Simulation summary

## BN [P-6m2]
rVV10 results
a-axis length: 2.520 Å
c-axis lattice parameter: 6.597 Å
density ρ: 2.272 g/cc
average nearest-neighbour interatomic distance: 1.455 Å
mean spacing of neighbouring layers: 3.299 Å
experiment: a = 2.504, c = 6.674 Å (α-BN, graphite type); BN (cubic, zincblende, F-43m): density 3.48 g/cm³ (theoretical density)

## rhombohedral Sb2Se3 [R-3m, no. 166], As_Se (6-fold site), sublattice concentration 1/21
PBE+D3(BJ) results
a-axis length: 4.009 Å
c-axis lattice parameter: 28.04 Å
avg. dopant–NN distance (6 neighbors): 2.892 Å
change in cell volume per atom: -0.813 %

## TaW3S6Te2 [P3m1, no. 156]
PBE+D3(BJ) results
a-axis length: 3.232 Å
c-axis lattice parameter: 25.28 Å

## Janus SnSSe [P3m1, no. 156]
PBE+D3(BJ) results
a-axis length: 3.754 Å
c-axis lattice parameter: 5.909 Å
density ρ: 5.291 g/cc
average nearest-neighbour interatomic distance: 2.643 Å
mean spacing of neighbouring layers: 5.909 Å